Simulation summary

PBE run on orthorhombic ordered Ta0.5Nb0.5P [Imm2] finished: longest P bond length in the first coordination shell = 2.544 Å
PBE run on orthorhombic Zr2SrBaO6 [Amm2], +1.5% shear strain between [010] and [001] finished: electron effective mass m* = 0.58 m_e